DFT results

AgAsO$_{3}$ in R$\bar{3}$ by HSE → calculated minimum direct band gap 2.193 eV
ScPt$_{5}$S in P4/mmm by GGA-PBEsol (remark: without LO-TO splitting) → highest phonon wavenumber at q = 0 (without LO–TO splitting) 294 cm-1